DFT results

Compound  Symmetry  System  Functional  Remark  Result
gas-phase dissociative ionization e⁻ + EtPO3H2 → PO(OH)2 + C2H5⁺ + 2 e⁻  -  parent molecule: ethylphosphonic acid  CCSD(T)//ωB97X-D3(BJ)  not checked against measurements  thermochemical threshold energy at 0 K 12.00 eV
zinc-blende Si0.5Ge0.5  -  Ge monovacancy (V_Ge), an ordered alloy, charge -3, spin 1/2, about C2v symmetry, nucleus: Ge with 4 Si at 2.41 to 2.56 Å, 2.56 Å from the atom with the most spin, mean of 2 alike  PBEsol on HSE06 geometries  a lower, rearranged state exists; the state is in doubt  net spin on the atom (in its Voronoi cell) 0.065 electrons
reaction of adsorbed Al(C2H5)3I with adsorbed TiI3 to give adsorbed Al(C2H5)2I and adsorbed Ti(C2H5)I3 on Al-terminated γ-TiAl(110)  -  -  rev-vdW-DF2  this method missed its lab check; the program warned about an electronic state; only an estimate, as no saddle converged  activation barrier from the separately adsorbed reactants 0.32 eV
amorphous Ta2O5  -  reaction Ta-O + NH3 → Ta-NH2 + H-O of one molecule with one Ta-O bond, at one 2.07 Å bond picked as typical, with the attacked Ta bonded to 6 O, and the leaving O to 3 Ta at angles of 106° and 106° to the bond, in the product  r²SCAN+rVV10  a learned potential made the glass; other bonds change too; the attacked bond doesn't fully break  distance from the attacked Ta to the leaving O 2.25 Å; distance from the attacked Ta to the molecule's N 2.18 Å; distance from the molecule's N to the transferred H 3.63 Å; distance from the leaving O to the transferred H 0.98 Å
amorphous In-Ga-Zn oxide (In:Ga:Zn = 1:3:6)  -  O atom (bonded to 1 Ga and 3 Zn; 3.06 Å from the defect) at interstitial H (charge -1; as H on metal; nearest metals Zn at 1.6 Å, Zn at 1.6 Å, In at 2.7 Å, Zn at 3.1 Å and Zn at 3.2 Å)  HSE06 on r²SCAN geometries  such values missed their lab check; a learned potential made the glass; usually not the lowest form at this charge; includes a lasting rearrangement of the glass  quadrupole coupling C_Q of ¹⁷O 2.14 MHz
O-site N in amorphous In-Zn mixed oxide ([In]:[Zn] = 1:1)  -  Fermi level at the conduction band edge, reference states ½N2 and ½O2, oxygen site with original nearest neighbors Zn (1.96 Å) and In (2.02, 2.14 Å)  HSE06  a learned potential made the glass; not checked against measurements, and a related check on crystals missed; one site in one model  formation energy (charge +1) 5.05 eV; formation energy (charge -1) 4.44 eV
amorphous In-Zn oxide (In:Zn = 5:1)  -  O atom (bonded to 4 In; 3.15 Å from the defect) at an O vacancy (charge 0; the missing O was bonded to 4 In; nearest metals In at 2.1 Å, In at 2.2 Å, In at 2.6 Å, In at 2.7 Å and Zn at 3.3 Å)  HSE06 on r²SCAN geometries  such values missed their lab check; a learned potential made the glass; the structure isn't a minimum in HSE06  quadrupole coupling C_Q of ¹⁷O 2.71 MHz
amorphous InGaZnO4 with 6.9 OH per nm²  -  F atom (bonded to In of the surface; F-surface In 2.15 Å) of reacted ClF3 (split into ClF2O (with O from the slab, on In) and F (on In)), coverage 0.86 per nm²  r²SCAN+rVV10  one small patch, and a learned potential made the glass; the surface is metastable, as it has a lower form; other products may be lower  height above the adsorbate-free surface's top heavy atom 0.1 Å
Ti in place of one Si atom 2.8 Å below the Si/Ti-terminated C54-TiSi2(131) surface  -  lattice constants ordered a < b < c  rev-vdW-DF2  this method missed its lab check on pure metals  substitution energy (Ti taken from solid Ti, Si returned to solid Si) 0.55 eV; segregation energy (from the like site 4.6 Å deep, negative if this site is favored) -0.25 eV
the reaction Si3H8* → SiH3SiHSiH3* + H* on Si-terminated CoSi2(111) precovered with 6.3 CH2CHCH2 per nm²  -  1.12 nm² cell  harmonic transition-state theory on optB88-vdW//rev-vdW-DF2  the same calculation in rev-vdW-DF2 missed its lab check on clean surfaces' barriers; the surface itself rearranges; the search may have missed a lower arrangement of the layer; the barrier may be too low, as DFT didn't follow the whole path  log10 of the forward rate constant in s⁻¹ (200 °C) -10.8; log10 of the forward rate constant in s⁻¹ (300 °C) -7.0; log10 of the forward rate constant in s⁻¹ (400 °C) -4.4; log10 of the reaction probability per collision from the gas (300 °C, if the layer doesn't block it) -17.9
α-quartz SiO2  P3221  P on O's site, net spin 1 μB at charge +4 and 0 μB at charge +3, in a metastable form at charge +4  HSE06  it has rearranged away from the named sites; one charge is never the lowest (negative U); an unsure charge correction  mass-weighted displacement ΔQ between the charge states (+4/+3) 13.45 amu^½ Å; largest displacement of an atom between the charge states (+4/+3) 1.17 Å
Hf(NEtMe)4 adsorbed on amorphous HfO2 with 6.7 OH per nm²  -  coverage 0.42 per nm², reacted: HfC12H33N4 (with H from the surface, on O)  HSE06-D3//r²SCAN+rVV10  not checked against measurements; one small patch, and a learned potential made the glass; other products may be lower  reactive adsorption energy from the gas (negative if exothermic) -2.54 eV